Computed values

When Ba2Zn3 (space group Immm) is calculated with r²SCAN, the crystal density is 5.242 g cm⁻³, the mean NN distance is 2.913 angstrom, the lattice parameter a is 4.485 angstrom, the b is 6.350 angstrom, the unit-cell parameter c is 10.47 angstrom and the ⟨dNN⟩ (Ba site, 15-fold coordination) is 3.804 angstrom. When Al3PdSc3Si2 (space group P-62m) is calculated with r²SCAN, the crystal density is 4.092 g cm⁻³, the mean NN distance is 2.633 angstrom, the lattice parameter a is 6.607 angstrom, the unit-cell parameter c is 4.063 angstrom and the ⟨dNN⟩ (Pd site, 9-fold coordination) is 2.654 angstrom.